DFT results

Task: estimate the HSE06 hybrid DFT result for GaV [Cmcm, orthorhombic] (under biaxial strain of +1.5% in the (001) plane, other dimensions fixed) (remark: without LO-TO splitting).
Answer: highest-frequency Γ mode without LO–TO splitting 314 cm^-1

Task: estimate the EAM (force field) result for Mo4Ti [R-3m, rhombohedral] (remark: without LO-TO splitting).
Answer: highest-frequency Γ mode without LO–TO splitting 296 cm^-1

Q: What does DFT (PBEsol) give for HfMgO3 [R3c, rhombohedral] (remark: without LO-TO splitting)?
A: The highest-frequency Γ mode without LO–TO splitting is 761 cm^-1.

Task: estimate the PET-OMAD-S (machine-learned potential) result for Pb3CdSe2STe [Cm, monoclinic] (remark: without LO-TO splitting).
Answer: highest-frequency Γ mode without LO–TO splitting 271 cm^-1

Task: estimate the HSE06 hybrid DFT result for CuAuSrSi2 [I-4m2, tetragonal] (+1.6% [001] uniaxial strain, lateral dimensions fixed) (remark: without LO-TO splitting).
Answer: highest-frequency Γ mode without LO–TO splitting 351 cm^-1

Q: What does DFT (PBEsol) give for HgPdZr4 [P4/mmm, tetragonal] (remark: without LO-TO splitting)?
A: The highest-frequency Γ mode without LO–TO splitting is 214 cm^-1.

Q: What does HSE06 hybrid DFT give for Y2ZnGeO6 [R3] (remark: without LO-TO splitting)?
A: The highest-frequency Γ mode without LO–TO splitting is 692 cm^-1.

Task: estimate the DFT (PBEsol) result for MnV3Ti2 [R-3m, rhombohedral] (remark: without LO-TO splitting).
Answer: highest-frequency Γ mode without LO–TO splitting 388 cm^-1

Q: What does DFT (PBEsol) give for Si5C [P-6m2, hexagonal] (uniaxially strained by -3% along [1-100]) (remark: without LO-TO splitting)?
A: The highest-frequency Γ mode without LO–TO splitting is 718 cm^-1.

Task: estimate the DFT (PBEsol) result for Bi3GaHf2 [P-4m2, tetragonal] (remark: without LO-TO splitting).
Answer: highest-frequency Γ mode without LO–TO splitting 174 cm^-1

Q: What does HSE06 hybrid DFT give for SnCuLaS3 [P2_1/m, monoclinic] (remark: doubtful: this method may have relaxed the cell to another structure than the given one; without LO-TO splitting)?
A: The highest-frequency Γ mode without LO–TO splitting is 293 cm^-1.

Task: estimate the PET-OMat-S (machine-learned potential) result for InK2CsCl6 [R3, rhombohedral] (remark: without LO-TO splitting).
Answer: highest-frequency Γ mode without LO–TO splitting 246 cm^-1